First-principles data

SrPdBr<sub>6</sub> in R-3, No. 148, -1% uniaxial strain along [1-100] by PBEsol → mean atomic volume 29.2 Å³ per atom